DFT results

Bi1 Ga1 O3 (Cmc21)
functional: a fit to the RPA's screening (on r2SCAN's bands)
inverse range of the screening: 1.37 Å⁻¹